An O atom (bonded to 2 In and 2 Zn; 3.18 Å from the defect) at an O vacancy holding one H (charge -1; as H on metal; the missing O was bonded to 1 Ga and 3 Zn; nearest metals Ga at 1.8 Å, Zn at 1.9 Å, Zn at 2.5 Å, Zn at 2.9 Å and Zn at 3.3 Å) in amorphous In-Ga-Zn oxide (In:Ga:Zn = 2:1:3) was studied in LAK on r²SCAN geometries (remark: such values missed their lab check; a learned potential made the glass; it may ionize in a larger cell; metals trap two of the electrons, and in HSE06 such forms are almost never as stable as charge +1), where its quadrupole coupling C_Q of ¹⁷O equals 1.43 MHz.
An O atom (bonded to 2 Ga and 1 Zn at 1.86 to 2.12 Å) in amorphous Ga-Zn oxide (Ga:Zn = 2:1) (defect-free, quenched sample 7) was studied in HSE06 on r²SCAN geometries (remark: such values missed their lab check; a learned potential made the glass), where its quadrupole coupling C_Q of ¹⁷O equals 4.50 MHz.
Within LAK on r²SCAN geometries, an O atom (bonded to 4 In; 2.93 Å from the defect) at two interstitial H from a split H2 (charge 0; as one H on metal and a hydroxyl; the metals nearest to either H are In at 1.8 Å, Ga at 2.3 Å, In at 2.7 Å, In at 2.7 Å and In at 2.8 Å) in amorphous oxide of In and Ga in the atomic ratio 1:1 (remark: such values missed their lab check; a learned potential made the glass; the sign means little, as η is near 1) is found to have a quadrupole coupling C_Q of ¹⁷O of -1.45 MHz.
Within HSE06 on r²SCAN geometries, an O atom (bonded to 3 In at 2.07 to 2.16 Å) in amorphous oxide of In and Zn in the atomic ratio 2:1 (defect-free, quenched sample 7) (remark: such values missed their lab check; a learned potential made the glass) is found to have a quadrupole coupling C_Q of ¹⁷O of 3.65 MHz.
An O atom (bonded to 1 In and 2 Ga at 1.85 to 2.16 Å) (the lower in coupling of 2 such) in amorphous oxide of In and Ga in the atomic ratio 1:2 (defect-free, quenched sample 6) was studied in r²SCAN (remark: such values missed their lab check; a learned potential made the glass), where its quadrupole coupling C_Q of ¹⁷O equals 3.23 MHz and its field-gradient asymmetry η equals 0.33.
Within r²SCAN, an O atom (neighbours Ga at 1.88 Å (which has 4 O), Ga at 1.90 Å (5 O), Ga at 1.91 Å (4 O); 2.16 Å from the defect) at an O vacancy (charge +2; the missing O was bonded to 2 Ga and 1 Zn; nearest metals Ga at 2.1 Å, Ga at 2.5 Å, Zn at 2.6 Å, Ga at 2.9 Å and Ga at 3.3 Å) in amorphous Ga-Zn oxide (Ga:Zn = 5:1) (remark: such values missed their lab check; a learned potential made the glass; includes a lasting rearrangement of the glass) is found to have a quadrupole coupling C_Q of ¹⁷O of 6.55 MHz and a field-gradient asymmetry η of 0.17.
Within r²SCAN, an O atom (bonded to 3 Ga; 2.70 Å from the defect) (the higher in coupling of 2 such) at interstitial H (charge -1; as H on metal; nearest metals Ga at 1.6 Å, Ga at 2.0 Å, Ga at 2.7 Å, Ga at 2.9 Å and Ga at 2.9 Å) in glassy Ga$_{2}$O$_{3}$ (remark: such values missed their lab check; a learned potential made the glass; usually not the lowest form at this charge) is found to have a quadrupole coupling C_Q of ¹⁷O of 5.59 MHz and a field-gradient asymmetry η of 0.13.
An O atom (bonded to 1 In, 2 Ga and 1 Zn; 2.70 Å from the defect) at an O vacancy with one H 2.2 Å away (charge -1; as H on metal; the missing O was bonded to 1 In, 1 Ga and 2 Zn; the metals nearest to the vacant site are Zn at 1.4 Å, Ga at 1.5 Å, Zn at 2.0 Å, In at 2.4 Å and Zn at 3.4 Å) in amorphous 4:2:3 indium-gallium-zinc oxide was studied in r²SCAN (remark: such values missed their lab check; a learned potential made the glass; it may ionize in a larger cell; metals trap two of the electrons, and in HSE06 such forms are almost never as stable as charge +1), where its quadrupole coupling C_Q of ¹⁷O equals 3.88 MHz and its field-gradient asymmetry η equals 0.87.
An O atom (bonded to 1 In, 1 Ga and 2 Zn; 2.57 Å from the defect) at an O vacancy with one H 3.6 Å away (charge -1; as H on metal; the missing O was bonded to 2 In and 1 Zn; the metals nearest to the vacant site are In at 1.6 Å, In at 2.1 Å, In at 2.2 Å, Zn at 2.6 Å and Zn at 3.1 Å) in amorphous In-Ga-Zn oxide (In:Ga:Zn = 3:1:1) was studied in HSE06 on r²SCAN geometries (remark: such values missed their lab check; a learned potential made the glass; it may ionize in a larger cell; metals trap two of the electrons, and in HSE06 such forms are almost never as stable as charge +1), where its quadrupole coupling C_Q of ¹⁷O equals -3.52 MHz.
An O atom (bonded to 3 Ga; 3.24 Å from the defect) at interstitial H (charge -1; as a hydroxyl; nearest metals Ga at 2.6 Å, Ga at 2.6 Å, Ga at 2.8 Å, Ga at 2.8 Å and In at 3.0 Å) in amorphous In-Ga oxide (In:Ga = 1:5) was studied in LAK on r²SCAN geometries (remark: such values missed their lab check; a learned potential made the glass; the structure isn't a minimum in HSE06; metals trap two of the electrons, and in HSE06 such forms are almost never as stable as charge +1; includes a lasting rearrangement of the glass; the sign means little, as η is near 1), where its quadrupole coupling C_Q of ¹⁷O equals 3.72 MHz.
Within r²SCAN, an O atom (bonded to 2 Ga and 1 Zn; 2.89 Å from the defect) at interstitial H (charge +1; as a hydroxyl; nearest metals Zn at 2.5 Å, Zn at 2.5 Å, Zn at 2.5 Å, Zn at 2.8 Å and Zn at 2.8 Å) in amorphous oxide of Ga and Zn in the atomic ratio 1:2 (remark: such values missed their lab check; a learned potential made the glass) is found to have a quadrupole coupling C_Q of ¹⁷O of 5.59 MHz and a field-gradient asymmetry η of 0.46.
Within r²SCAN, an O atom (bonded to 3 In and 1 Zn at 2.01 to 2.50 Å) in amorphous oxide of In and Zn in the atomic ratio 5:1 (defect-free, quenched sample 7) (remark: such values missed their lab check; a learned potential made the glass) is found to have a quadrupole coupling C_Q of ¹⁷O of 2.83 MHz and a field-gradient asymmetry η of 0.75.
An O atom (bonded to 2 In and 2 Zn; 2.80 Å from the defect) at an O vacancy with one H 2.7 Å away (charge -1; as H on metal; the missing O was bonded to 1 In and 3 Zn; the metals nearest to the vacant site are Zn at 1.6 Å, Zn at 1.8 Å, In at 2.0 Å, Zn at 2.2 Å and Zn at 3.1 Å) in amorphous 5:1:6 indium-gallium-zinc oxide was studied in r²SCAN (remark: such values missed their lab check; a learned potential made the glass; it may ionize in a larger cell; metals trap two of the electrons, and in HSE06 such forms are almost never as stable as charge +1), where its quadrupole coupling C_Q of ¹⁷O equals -3.13 MHz and its field-gradient asymmetry η equals 0.79.
Within r²SCAN, an O atom (bonded to 2 Ga and 2 Zn at 1.88 to 2.32 Å) in amorphous oxide of Ga and Zn in the atomic ratio 1:1 (defect-free, quenched sample 5) (remark: such values missed their lab check; a learned potential made the glass; the sign means little, as η is near 1) is found to have a quadrupole coupling C_Q of ¹⁷O of 2.60 MHz and a field-gradient asymmetry η of 0.95.
An O atom (bonded to 2 In and 1 Ga; 3.98 Å from the defect) at interstitial H (charge -1; as H on metal; nearest metals In at 1.8 Å, Ga at 2.5 Å, Zn at 2.7 Å, In at 3.0 Å and Ga at 3.1 Å) in amorphous 3:2:1 indium-gallium-zinc oxide was studied in r²SCAN (remark: such values missed their lab check; a learned potential made the glass; usually not the lowest form at this charge), where its quadrupole coupling C_Q of ¹⁷O equals 3.53 MHz and its field-gradient asymmetry η equals 0.86.
An O atom (bonded to 1 In and 2 Ga; 3.78 Å from the defect) at an O vacancy (charge +2; the missing O was bonded to 3 Ga; nearest metals Ga at 2.4 Å, Ga at 2.8 Å, Ga at 2.9 Å, Ga at 3.2 Å and Ga at 3.3 Å) in amorphous 1:4:1 indium-gallium-zinc oxide was studied in HSE06 on r²SCAN geometries (remark: such values missed their lab check; a learned potential made the glass; includes a lasting rearrangement of the glass), where its quadrupole coupling C_Q of ¹⁷O equals 4.46 MHz.
An O atom (bonded to 2 In and 2 Zn; 3.04 Å from the defect) at interstitial H (charge +1; as a hydroxyl; nearest metals Zn at 2.4 Å, Zn at 2.5 Å, Zn at 2.6 Å, In at 2.7 Å and Zn at 3.0 Å) in amorphous oxide of In and Zn in the atomic ratio 1:2 was studied in HSE06 on r²SCAN geometries (remark: such values missed their lab check; a learned potential made the glass), where its quadrupole coupling C_Q of ¹⁷O equals -3.43 MHz.
Within HSE06 on r²SCAN geometries, an O atom (bonded to 2 In and 1 Ga; 2.88 Å from the defect) at an O vacancy with one H 2.3 Å away (charge -1; as H on metal; the missing O was bonded to 3 In; the metals nearest to the vacant site are In at 1.3 Å, In at 2.0 Å, In at 2.5 Å, In at 3.7 Å and In at 3.8 Å) in amorphous oxide of In and Ga in the atomic ratio 3:1 (remark: such values missed their lab check; a learned potential made the glass; the structure isn't a minimum in HSE06; it may ionize in a larger cell; metals trap two of the electrons, and in HSE06 such forms are almost never as stable as charge +1) is found to have a quadrupole coupling C_Q of ¹⁷O of 5.37 MHz.
Within r²SCAN, an O atom (bonded to 1 Ga and 3 Zn; 2.67 Å from the defect) at an O vacancy (charge 0; the missing O was bonded to 4 Zn; nearest metals Zn at 1.6 Å, Zn at 1.8 Å, Zn at 1.8 Å, Zn at 2.9 Å and Zn at 3.1 Å) in amorphous 1:3:6 indium-gallium-zinc oxide (remark: such values missed their lab check; a learned potential made the glass) is found to have a quadrupole coupling C_Q of ¹⁷O of -2.97 MHz and a field-gradient asymmetry η of 0.69.
Within LAK on r²SCAN geometries, an O atom (bonded to 4 In; 2.99 Å from the defect) at an O vacancy (charge +2; the missing O was bonded to 3 In and 1 Ga; nearest metals Ga at 2.0 Å, In at 2.3 Å, In at 2.4 Å, In at 2.9 Å and In at 3.5 Å) in amorphous 10:1:1 indium-gallium-zinc oxide (remark: such values missed their lab check; a learned potential made the glass; includes a lasting rearrangement of the glass; the sign means little, as η is near 1) is found to have a quadrupole coupling C_Q of ¹⁷O of 1.99 MHz.
An O atom (bonded to 1 In and 2 Ga at 1.88 to 2.08 Å) in amorphous 2:3:1 indium-gallium-zinc oxide (defect-free, quenched sample 8) was studied in r²SCAN (remark: such values missed their lab check; a learned potential made the glass), where its quadrupole coupling C_Q of ¹⁷O equals 3.44 MHz and its field-gradient asymmetry η equals 0.51.
An O atom (bonded to 2 Ga and 1 Zn; 3.10 Å from the defect) at interstitial H (charge -1; as a hydroxyl; nearest metals Zn at 2.6 Å, Zn at 2.7 Å, Ga at 2.7 Å, In at 2.8 Å and Ga at 2.9 Å) in amorphous In-Ga-Zn oxide (In:Ga:Zn = 1:3:2) was studied in r²SCAN (remark: such values missed their lab check; a learned potential made the glass; metals trap two of the electrons, and in HSE06 such forms are almost never as stable as charge +1; the sign means little, as η is near 1), where its quadrupole coupling C_Q of ¹⁷O equals 5.40 MHz and its field-gradient asymmetry η equals 0.91.
Within LAK on r²SCAN geometries, an O atom (bonded to 2 In and 1 Zn; 3.90 Å from the defect) at interstitial H (charge -1; as a hydroxyl; nearest metals Zn at 2.5 Å, In at 2.5 Å, Zn at 2.6 Å, In at 2.7 Å and Zn at 2.7 Å) in amorphous In-Zn oxide (In:Zn = 1:3) (remark: such values missed their lab check; a learned potential made the glass; it may ionize in a larger cell; metals trap two of the electrons, and in HSE06 such forms are almost never as stable as charge +1) is found to have a quadrupole coupling C_Q of ¹⁷O of -2.72 MHz.
Within HSE06 on r²SCAN geometries, an O atom (bonded to 1 In, 1 Ga and 2 Zn; to 2 In and 2 Zn without the defect; 3.76 Å from the defect) at an O vacancy holding one H (charge -1; as H on metal; the missing O was bonded to 1 In, 1 Ga and 2 Zn; nearest metals Ga at 1.7 Å, Zn at 1.9 Å, In at 2.1 Å, Zn at 2.2 Å and Zn at 3.4 Å) in a-InGaZnO$_{4}$ obtained at a quenching rate of 270 K ps⁻¹ (remark: such values missed their lab check; a learned potential made the glass; metals trap two of the electrons, and in HSE06 such forms are almost never as stable as charge +1) is found to have a quadrupole coupling C_Q of ¹⁷O of 2.31 MHz.
Within HSE06 on r²SCAN geometries, an O atom (bonded to 1 Ga and 3 Zn at 1.83 to 2.07 Å) in amorphous Ga-Zn oxide (Ga:Zn = 1:5) (defect-free, quenched sample 3) (remark: such values missed their lab check; a learned potential made the glass) is found to have a quadrupole coupling C_Q of ¹⁷O of -2.85 MHz.
Within r²SCAN, an O atom (bonded to 1 Ga and 3 Zn; 2.96 Å from the defect) at an O vacancy holding one H (charge +1; as H on metal; the missing O was bonded to 2 Ga and 2 Zn; nearest metals Ga at 1.8 Å, Ga at 1.9 Å, Zn at 2.5 Å, Zn at 2.7 Å and Zn at 3.3 Å) in amorphous 1:1:4 indium-gallium-zinc oxide (remark: such values missed their lab check; a learned potential made the glass; includes a lasting rearrangement of the glass) is found to have a quadrupole coupling C_Q of ¹⁷O of -2.89 MHz and a field-gradient asymmetry η of 0.38.